Simulation summary

Task: estimate the transition-state theory on rev-vdW-DF2//r2SCAN+rVV10 result for the reaction OH* + BuNH2 → C4H10N* + H2O (BuNH2 = butylamine) on amorphous HfO2 with 6.7 OH per nm² (1.19 nm² cell, gas at 10 Pa) (remark: this method missed its lab check on sticking probabilities; one patch of a glass that a learned potential made).
Answer: Arrhenius activation energy for reaction from the adsorbed state (250 °C) 1.10 eV, log10 of the forward rate constant from the adsorbed state (s⁻¹) at 250 °C 2.2, common logarithm of the rate coefficient for the reverse process (per second) at 250 °C 11.2 and log10 of the reaction probability at 250 °C -6.5

Q: What does transition-state theory on r2SCAN+rVV10 give for the reaction Ru(dmbd)(CO)3 → RuC9H10O3(NH2)* (in which the surface's Si-N bond parts, with what it took from the surface in brackets; Ru(dmbd)(CO)3 = tricarbonyl(2,3-dimethylbutadiene)ruthenium) at a full inhibitor layer of acetic acid (bound by AcOH + NH2* → C2H3O2* + NH3; 4.3 per nm²), less one molecule per cell, on a-Si3N4 surface bearing 4.3 NH2 groups and 4.3 NH groups per nm² (in-plane cell area 1.16 nm², pressure of the gas 10 Pa) (remark: not checked against measurements; an unconfirmed saddle; its edge-sharing tetrahedra may be unusually reactive; one patch of a glass that a learned potential made; the slab has a lower form; with estimated vibrations)?
A: The Arrhenius activation energy for reaction from the adsorbed state (250 °C) is 1.66 eV, the log10 of the forward prefactor in s⁻¹ at 250 °C, with the adsorbed state as the initial state is 11.4, the log10 of the forward rate constant from the adsorbed state (s⁻¹) at 250 °C is -4.5, the common logarithm of the rate coefficient for the reverse process (per second) at 250 °C is -2.2 and the log10 of the reaction probability at 250 °C is -16.6.

Q: What does transition-state theory on rev-vdW-DF2//r2SCAN+rVV10 give for the reaction C2H2N3* + H2 → triazole + H* at a full inhibitor layer of 1,2,4-triazole (bound by triazole + OH* → C2H2N3* + H2O; 2.7 per nm²) on amorphous Al2O3 with 7.2 OH per nm² (1.11 nm² cell, gas at 10 Pa) (remark: r2SCAN+rVV10 missed its lab check on layers' densities and losses; one patch of a glass that a learned potential made; the slab has a lower form)?
A: The Arrhenius activation energy for reaction from the adsorbed state (250 °C) is 2.55 eV, the log10 of the forward rate constant from the adsorbed state (s⁻¹) at 250 °C is -12.7, the common logarithm of the rate coefficient for the reverse process (per second) at 250 °C is 7.1, the Arrhenius activation energy of the gaseous product's desorption step, 250 °C is 0.66 eV, the log10 of the desorption rate constant of the gaseous product in s⁻¹ at 250 °C is 11.8 and the log10 of the reaction probability at 250 °C is -27.3.

Q: What does transition-state theory on rev-vdW-DF2//r2SCAN+rVV10 give for the reaction O-H* + HfCl4 → O-HfCl3* + HCl at a full inhibitor layer of pyridine (bound by pyridine + H* → C5H6N*; 1.4 per nm²) on amorphous TiO2 with 4.1 OH/nm² (in-plane cell area 1.46 nm², pressure of the gas 10 Pa) (remark: not checked against measurements; from a constrained structure, not a true saddle; includes a rearrangement of the surface; one patch of a glass that a learned potential made; the reference layer relaxed to a lower form; with estimated vibrations)?
A: The Arrhenius activation energy for reaction from the adsorbed state (250 °C) is 0.30 eV, the log10 of the forward rate constant from the adsorbed state (s⁻¹) at 250 °C is 10.2 and the log10 of the reaction probability at 250 °C is 0.0.

Q: What does transition-state theory on optB88-vdW//r2SCAN+rVV10 give for the reaction RuCp2 → C10H9Ru* + H* (by C-H scission; RuCp2 = bis(cyclopentadienyl)ruthenium) at a full inhibitor layer of acetylacetone (enol) (bound by Hacac → C5H7O2* + ½ H2; 2.5 per nm²), less one molecule per cell, on Ru (0001), bare (in-plane cell area 1.57 nm², pressure of the gas 10 Pa) (remark: not checked against measurements; with estimated vibrations)?
A: The Arrhenius activation energy for reaction from the adsorbed state (250 °C) is 0.32 eV, the log10 of the forward rate constant from the adsorbed state (s⁻¹) at 250 °C is 9.0, the common logarithm of the rate coefficient for the reverse process (per second) at 250 °C is 10.4 and the log10 of the reaction probability at 250 °C is -0.3.

Q: What does transition-state theory on r2SCAN+rVV10 give for the reaction Hacac → C5H7O2* + H* (by C-H scission; Hacac = acetylacetone (enol)) on Mo (110), bare (in-plane cell area 1.12 nm², pressure of the gas 10 Pa) (remark: this method missed its lab check on sticking probabilities)?
A: The Arrhenius activation energy for reaction from the adsorbed state (250 °C) is 0.12 eV, the log10 of the forward prefactor in s⁻¹ at 250 °C, with the adsorbed state as the initial state is 13.2, the log10 of the forward rate constant from the adsorbed state (s⁻¹) at 250 °C is 12.0, the common logarithm of the rate coefficient for the reverse process (per second) at 250 °C is 5.3 and the log10 of the reaction probability at 250 °C is 0.0.

Q: What does transition-state theory on optB88-vdW//r2SCAN+rVV10 give for the reaction [C4H10N]* + MoCl5 → Cl* + [C4H10N]MoCl4 at a full inhibitor layer of butylamine (bound by BuNH2 → C4H10N* + ½ H2; 6.1 per nm²) on W (110), bare (in-plane cell area 1.48 nm², pressure of the gas 10 Pa) (remark: not checked against measurements; each molecule is taken to wait as the bound ion; from a constrained structure, not a true saddle; the adsorbed precursor is ionized, so this holds only at about one per cell; the top may be a constrained point on the way into the layer; with estimated vibrations)?
A: The Arrhenius activation energy for reaction from the adsorbed state (400 °C) is 2.03 eV and the log10 of the forward rate constant from the adsorbed state (s⁻¹) at 400 °C is -3.0.

Q: What does transition-state theory on r2SCAN+rVV10 give for the reaction MoO2Cl2 → MoO2Cl* + Cl* at a full inhibitor layer of acetic acid (bound by AcOH → C2H3O2* + ½ H2; 6.7 per nm²) on Cu (111), bare (in-plane cell area 1.48 nm², pressure of the gas 10 Pa) (remark: not checked against measurements; from a constrained structure, not a true saddle; the inhibitors move aside, over an unknown barrier; the top may be a constrained point on the way into the layer; with estimated vibrations)?
A: The Arrhenius activation energy for reaction from the adsorbed state (400 °C) is 0.53 eV, the log10 of the forward prefactor in s⁻¹ at 400 °C, with the adsorbed state as the initial state is 13.3, the log10 of the forward rate constant from the adsorbed state (s⁻¹) at 400 °C is 9.4, the common logarithm of the rate coefficient for the reverse process (per second) at 400 °C is 5.9 and the log10 of the gross forward rate per site in s⁻¹ at 400 °C, not corrected for the reverse reaction is 0.1.

Q: What does transition-state theory on rev-vdW-DF2//r2SCAN+rVV10 give for the reaction O-H* + Mo(PhEt)2 → O-Mo(PhEt)(PhEt·H)* (Mo(PhEt)2 = bis(ethylbenzene)molybdenum) at a full inhibitor layer of (dimethylamino)trimethylsilane (bound by SiMe3(NMe2) + H* → SiC3H9* + C2H7N; 2.8 per nm²), less one molecule per cell, on amorphous SiO2 with 4.1 OH/nm² (in-plane cell area 1.45 nm², pressure of the gas 10 Pa) (remark: not checked against measurements; a spectator ligand has slipped on or left its metal; from a constrained structure, not a true saddle; one patch of a glass that a learned potential made; the slab has a lower form; with estimated vibrations)?
A: The Arrhenius activation energy for reaction from the adsorbed state (250 °C) is 2.52 eV, the log10 of the forward rate constant from the adsorbed state (s⁻¹) at 250 °C is -11.5, the common logarithm of the rate coefficient for the reverse process (per second) at 250 °C is -1.5 and the log10 of the reaction probability at 250 °C is -23.6.

Task: estimate the transition-state theory on r2SCAN+rVV10 result for the reaction InMe3 → C3H8In* + H* (by C-H scission, on the surface's metal atoms; InMe3 = trimethylindium) on clean TiN(100) surface (in-plane cell area 1.16 nm², pressure of the gas 10 Pa) (remark: this method missed its lab check on sticking probabilities; with estimated vibrations).
Answer: Arrhenius activation energy for reaction from the adsorbed state (250 °C) 1.67 eV, log10 of the forward prefactor in s⁻¹ at 250 °C, with the adsorbed state as the initial state 12.4, log10 of the forward rate constant from the adsorbed state (s⁻¹) at 250 °C -3.6, common logarithm of the rate coefficient for the reverse process (per second) at 250 °C 4.9 and log10 of the reaction probability at 250 °C -8.4

Task: estimate the transition-state theory on ωB97M-V//r2SCAN+rVV10 result for the reaction OH* + AcOH → OAc* + H2O (AcOH = acetic acid) on native oxide of tungsten, modeled as amorphous WO3 with 4.1 OH per nm² (in-plane cell area 1.46 nm², pressure of the gas 10 Pa) (remark: r2SCAN+rVV10 missed its lab check on sticking probabilities; from a constrained structure, not a true saddle; one patch of a glass that a learned potential made; with estimated vibrations).
Answer: Arrhenius activation energy for reaction from the adsorbed state (250 °C) 1.27 eV, log10 of the forward rate constant from the adsorbed state (s⁻¹) at 250 °C 1.8 and log10 of the reaction probability at 250 °C -6.4

Q: What does transition-state theory on optB88-vdW//r2SCAN+rVV10 give for the reaction Ru(tmm)(CO)2* + H2 → Ru(tmm)(CO)2(H2) (which leaves the surface) on AlN(0001), with NH2 on three in four of the top Al atoms and NH3 on the rest, carrying the product of Ru(tmm)(CO)3 → Ru(tmm)(CO)2* + CO (in-plane cell area 1.00 nm², pressure of the gas 10 Pa) (remark: not checked against measurements; the polar slab has an unscreened field; the precursor's own reaction is doubtful)?
A: The Arrhenius activation energy for reaction from the adsorbed state (250 °C) is 0.79 eV, the log10 of the forward rate constant from the adsorbed state (s⁻¹) at 250 °C is 4.3, the common logarithm of the rate coefficient for the reverse process (per second) at 250 °C is 7.7, the log10 of the desorption rate constant of the gaseous product in s⁻¹ at 250 °C is 12.6 and the log10 of the reaction probability at 250 °C is -7.7.

Task: estimate the transition-state theory on optB88-vdW//r2SCAN+rVV10 result for the reaction SiCl4 → SiCl3* + Cl* on pristine Si(100) with tilted dimers in a p(2×2) arrangement (in-plane cell area 1.18 nm², pressure of the gas 10 Pa) (remark: r2SCAN+rVV10 missed its lab check on sticking probabilities; a lower path may exist; the path was followed in a higher electronic state; with estimated vibrations).
Answer: Arrhenius activation energy for reaction from the adsorbed state (250 °C) 0.36 eV, log10 of the forward rate constant from the adsorbed state (s⁻¹) at 250 °C 9.2, common logarithm of the rate coefficient for the reverse process (per second) at 250 °C -7.4 and log10 of the reaction probability at 250 °C -2.2

Q: What does transition-state theory on optB88-vdW//r2SCAN+rVV10 give for the reaction C4H9S* + H2O → BuSH + OH* at a full inhibitor layer of butanethiol (bound by BuSH + OH* → C4H9S* + H2O; 3.1 per nm²) on amorphous Ta2O5 with 4.7 OH/nm² (in-plane cell area 1.27 nm², pressure of the gas 10 Pa) (remark: r2SCAN+rVV10 missed its lab check on layers' densities and losses; one patch of a glass that a learned potential made; the slab has a lower form)?
A: The Arrhenius activation energy for reaction from the adsorbed state (250 °C) is 0.45 eV, the log10 of the forward rate constant from the adsorbed state (s⁻¹) at 250 °C is 8.6, the common logarithm of the rate coefficient for the reverse process (per second) at 250 °C is 8.5, the Arrhenius activation energy of the gaseous product's desorption step, 250 °C is 0.85 eV, the log10 of the desorption rate constant of the gaseous product in s⁻¹ at 250 °C is 10.0 and the log10 of the reaction probability at 250 °C is -1.0.

Q: What does transition-state theory on optB88-vdW//r2SCAN+rVV10 give for the reaction Ge-H* + BCl3 → Ge-Cl* + BHCl2 on 2×1 reconstruction of the Si0.5Ge0.5 (100) surface terminated with one hydrogen per dimerized atom (in-plane cell area 1.22 nm², pressure of the gas 10 Pa) (remark: r2SCAN+rVV10 missed its lab check on sticking probabilities; one random arrangement of the alloy)?
A: The Arrhenius activation energy for reaction from the adsorbed state (250 °C) is 0.39 eV, the log10 of the forward rate constant from the adsorbed state (s⁻¹) at 250 °C is 7.9, the common logarithm of the rate coefficient for the reverse process (per second) at 250 °C is 8.0 and the log10 of the reaction probability at 250 °C is -4.8.

Q: What does transition-state theory on optB88-vdW//r2SCAN+rVV10 give for the reaction O-H* + HfCl4 → O-HfCl3* + HCl at a full inhibitor layer of bis(dimethylamino)dimethylsilane (bound by SiMe2(NMe2)2 + H* → SiC4H12N* + C2H7N; 2.3 per nm²) on hydroxylated m-ZrO2(-111) with 4.5 × 10¹⁴ bridging OH/cm² (in-plane cell area 1.33 nm², pressure of the gas 10 Pa) (remark: not checked against measurements; a higher saddle may lie on the way; from a constrained structure, not a true saddle; the reference layer relaxed to a lower form; the true top may be higher; with estimated vibrations)?
A: The Arrhenius activation energy for reaction from the adsorbed state (250 °C) is 2.78 eV, the log10 of the forward rate constant from the adsorbed state (s⁻¹) at 250 °C is -14.5 and the log10 of the reaction probability at 250 °C is -27.6.

Task: estimate the transition-state theory on rev-vdW-DF2//r2SCAN+rVV10 result for the reaction SiMe2(NMe2)2 → C6H17N2Si* + H* (by C-H scission; SiMe2(NMe2)2 = bis(dimethylamino)dimethylsilane) on Pt (111), bare (in-plane cell area 1.07 nm², pressure of the gas 10 Pa) (remark: this method missed its lab check on sticking probabilities; its electronic state is in doubt).
Answer: Arrhenius activation energy for reaction from the adsorbed state (250 °C) 0.54 eV, log10 of the forward rate constant from the adsorbed state (s⁻¹) at 250 °C 7.2, common logarithm of the rate coefficient for the reverse process (per second) at 250 °C 4.4 and log10 of the reaction probability at 250 °C -0.1

Q: What does transition-state theory on r2SCAN+rVV10 give for the reaction O-H* + MoO2Cl2 → O-MoO2Cl* + HCl at a full inhibitor layer of 3-hexyne (bound by hexyne + H* → C6H11*; 2.7 per nm²) on a-MoO3 with 4.1 OH/nm² (Mo native oxide model) (in-plane cell area 1.46 nm², pressure of the gas 10 Pa) (remark: not checked against measurements; from a constrained structure, not a true saddle; one patch of a glass that a learned potential made; the products lie above the transition state; with estimated vibrations)?
A: The Arrhenius activation energy for reaction from the adsorbed state (400 °C) is 0.86 eV, the log10 of the forward prefactor in s⁻¹ at 400 °C, with the adsorbed state as the initial state is 13.2, the log10 of the forward rate constant from the adsorbed state (s⁻¹) at 400 °C is 6.8 and the log10 of the reaction probability at 400 °C is -6.3.

Q: What does transition-state theory on HSE06-D3(BJ)//r2SCAN+rVV10 give for the reaction O-H* + Hf(NMe2)4 → O-Hf(NMe2)3* + HNMe2 (Hf(NMe2)4 = tetrakis(dimethylamido)hafnium) at a full inhibitor layer of aniline (bound by aniline + OH* → C6H6N* + H2O; 4.3 per nm²), less one molecule per cell, on amorphous InGaZnO4 with 6.9 OH/nm² (in-plane cell area 1.16 nm², pressure of the gas 10 Pa) (remark: not checked against measurements; one patch of a glass that a learned potential made; the slab has a lower form; with estimated vibrations)?
A: The Arrhenius activation energy for reaction from the adsorbed state (250 °C) is 1.06 eV, the log10 of the forward rate constant from the adsorbed state (s⁻¹) at 250 °C is -1.3, the common logarithm of the rate coefficient for the reverse process (per second) at 250 °C is 7.1 and the log10 of the reaction probability at 250 °C is -12.1.

Task: estimate the transition-state theory on rev-vdW-DF2//r2SCAN+rVV10 result for the reaction BuSH → SBu* + H* (by S-H scission; BuSH = butanethiol) on Rh (111), bare (in-plane cell area 0.99 nm², pressure of the gas 10 Pa) (remark: this method missed its lab check on sticking probabilities; its electronic state is in doubt; r2SCAN+rVV10's magnetism here may be an artefact).
Answer: Arrhenius activation energy for reaction from the adsorbed state (250 °C) 0.09 eV, log10 of the forward rate constant from the adsorbed state (s⁻¹) at 250 °C 11.7, common logarithm of the rate coefficient for the reverse process (per second) at 250 °C 1.0 and log10 of the reaction probability at 250 °C 0.0